First-principles data

- molybdenum manganese silicide (MoMn2Si) (Fm-3m, #225): GGA-PBEsol lattice constant a 5.735 Å
- B2AsBi (P-4m2): GGA-PBE lattice constant a 3.632 Å, lattice constant c 5.202 Å, density 7.393 g/cm³, mean distance to the nearest neighbour 2.192 Å, mean distance from Bi to its 4 nearest neighbours 2.329 Å